{"compound": "BeCdHgS3", "space_group": "Cm", "method": "HSE06", "cell volume per atom [Å³/atom]": 22}
{"compound": "Sb2O2S", "space_group": "Pnnm", "method": "r2SCAN+D3(BJ)-ATM", "reciprocal of the direction-averaged inverse hole effective mass [m0]": 0.619, "maximum phonon frequency at Γ (simulation cell) [cm⁻¹]": 633.0}
{"compound": "PbO", "space_group": "Pmn21", "method": "HSE06", "computed band-gap energy [eV]": 2.5, "measured": "PbO (phase not stated): band gap = 1.9 eV (298 K)"}
{"compound": "CdTiSO6", "space_group": "P312", "method": "PBEsol", "remark": "doubtful", "reciprocal of the direction-averaged inverse hole effective mass [m0]": 2.478}
{"compound": "Cr₂VTi₃N₆", "space_group": "C2/m", "method": "HSE06", "E_f [eV/atom]": -1.4}
{"compound": "SnHgCu₂SeTe₃", "space_group": "Cm", "method": "SG4", "cell volume per atom [Å³/atom]": 28}
{"compound": "ZnN₆", "space_group": "C2", "system": "biaxially strained by -2.4% in the (001) plane, cell otherwise fixed", "method": "PBEsol", "frequency of the lowest Γ-point optical mode (negative values denote imaginary frequencies) [cm⁻¹]": 49.73, "⟨ε∞⟩": 3.205, "polarization-averaged long-wavelength refractive index": 1.790}
{"compound": "ordered HfGa₀.₅Al₀.₅", "space_group": "Fm3̄m", "method": "r2SCAN", "cell volume per atom [Å³/atom]": 18}
{"compound": "potassium aluminum molybdate (KAlMo₂O₈)", "space_group": "P3̄m1", "method": "r2SCAN", "cell volume per atom [Å³/atom]": 16}
{"compound": "AlCuRhTi", "space_group": "F4̄3m", "method": "PBEsol", "cell volume per atom [Å³/atom]": 14}
{"compound": "AgPtCa₆", "space_group": "Amm2", "system": "+0.75% uniaxial deformation along [010]", "method": "PBEsol", "remark": "without LO-TO splitting", "top zone-centre optical mode [cm⁻¹]": 197}
{"compound": "WCa₂SeO₈", "space_group": "I4̄", "method": "PET-OMAD-S (machine-learned potential)", "bulk modulus B [GPa]": 85}